Calculated properties

At the PBEsol level, BaSrBi (I4/mmm) (+1% (001) biaxial strain) shows a lattice strain Δd/d_0 of the (001) planes of -0.489 %.